tetragonal ordered AlP<sub>0.5</sub>Sb<sub>0.5</sub> (P-4m2, no. 115) (ε = +2.4% along [110], all other strain components zero) was studied in LDA, where its calculated minimum direct band gap equals 0.555 eV.
hexagonal NbN (niobium mononitride) (P-62m, no. 189) was studied in r²SCAN, where its mean density of states in a window of roughly ±0.2 eV centred on E<sub>F</sub> equals 0.126 states/eV per atom.